First-principles data

ordered Ge0.1Si0.9 (Cm), neutral Si monovacancy (site 7 of 9), 30-atom host supercell, Si-rich regime; DFT (LDA) (remark: doubtful: it includes the strain energy of another functional's geometry); defect formation energy 3.73 eV
ordered Hf0.5Zr0.5O2 (I41/a); DFT (r2SCAN); volume 11.1 Å³ per atom
AlN (F-43m), (110) surface, 7.7 Å film; HSE06@PBE; ionization potential 6.42 eV [experiment: AlN (P63mc): ionisation energy 9.5 eV (air-exposed epitaxial film, unchanged after sputter and anneal, synchrotron ARUPS)]
theta-Al2O3(100) surface, 11.5 Å thick film; DFT (PBEsol); ionization potential 6.98 eV
Al2InSc3Sb6 (P4mm), neutral Al on the In site, periodic cell with 48 atoms; DFT (PBE); density of states within about 0.4 eV of the Fermi level 0.433 states/eV per atom
Al2CuRu (P4/mmm), substitutional Ga on the Al site, substitution level 1/16; DFT (r2SCAN); density of states within about 0.4 eV of the Fermi level 0.275 states/eV per atom
Cu (Fm-3m), (001) surface, 7.3 Å film; PBEsol+D3(BJ); density of states within about 0.2 eV of the Fermi level 0.273 states/eV per atom
TaTiC2(10-10) surface (R-3m), 3.6 Å thick film; DFT (PBE); density of states within about 0.2 eV of the Fermi level 0.369 states/eV per atom
SnHfS2Se2 (Pm), 2D form, 1-layer; RPBE; calculated band gap 0.00 eV
Sn6NiCo2Fe3 (Cmmm); DFT (PBE); density 8.231 g/cm³; mean distance to the nearest neighbour 2.631 Å; lattice constant a 5.337 Å; lattice constant b 9.106 Å; lattice constant c 8.770 Å; mean distance from Co to its 10 nearest neighbours 2.639 Å
LaSi2NbO8 (I-4m2); MACE-MPA-0 (machine-learned potential); bulk modulus 163 GPa
NbCo2Al (P4/mmm); DFT (LDA) (remark: doubtful: it includes the strain energy of another functional's geometry); energy of formation -0.41 eV per atom
CdAg2Li (P4/mmm); DFT (PBEsol); lowest optical phonon at the zone centre (negative if imaginary) 90.35 cm⁻¹
Tl3Br2I (P-6m2), neutral O interstitial, periodic cell with 24 atoms; DFT (PBEsol); largest shift of a host atom 0.909 Å
InTe, 2D form; DFT (LDA); electron affinity 4.09 eV
TiSiO4 (C2/m), (100) surface, 8.9 Å film; DFT (PBEsol); ionization potential 5.82 eV
hexagonal WC, neutral C monovacancy, 36-atom host supercell, C-rich regime; SCAN (remark: doubtful: it includes the strain energy of another functional's geometry); defect formation energy 2.76 eV
ZrVCN (P3m1); DFT (PBEsol); volume 10.6 Å³ per atom
NaAlSi (P4/nmm), neutral Na vacancy, 24-atom cell, from the pure elements; DFT (LDA) (remark: doubtful: it includes the strain energy of another functional's geometry); defect formation energy 1.19 eV
TaHfC2(11-20) surface (R-3m), 4.8 Å thick film; DFT (PBE); density of states within about 0.2 eV of the Fermi level 0.460 states/eV per atom
BiLi3 (P63/mmc), neutral Bi monovacancy, periodic cell with 24 atoms; DFT (PBEsol) (remark: doubtful: the moment doesn't fit the electron count, so bands are partly filled on this k-mesh); net spin moment of the cell 0.776 μB; largest spin moment on one atom 0.006 μB
ordered NiGe0.5Si0.5(010) surface (P21/m), 3.4 Å thick film; optB86b-vdW; density of states within about 0.2 eV of the Fermi level 0.630 states/eV per atom
B6P4SbAs (C222); GW (G₀W₀@PBE); calculated band gap 1.40 eV
β-GaSe (P63/mmc), 2D form, 1-layer; DFT (LDA); hole mass (harmonic mean over directions) 3.230 m_e